Crystal & Case & Theory & Remark & Result \\
\hline
Cu self-diffusion along the Σ9 (111)/(-1-15)[1-10] asymmetric tilt grain boundary in fcc Cu & - & DFT (PBEsol) & the same calculation in r2SCAN missed its lab check; may depend on the cell's width & energy barrier for migration of copper self-interstitials parallel to [11-2] 1.47 eV \\
Cu self-diffusion along the coincidence interface of Cu(111) with Ti(0001) & domain matching at 4:3 surface unit cells, 30° twist, Ti carrying strains of -0.6% and -0.6% & DFT (PBEsol) & the same calculation in r2SCAN missed its lab check; an idealized interface; may depend on the cell's width & energy barrier for migration of copper self-interstitials parallel to [-101] 0.74 eV; energy barrier for migration of copper self-interstitials parallel to [1-21] 0.74 eV \\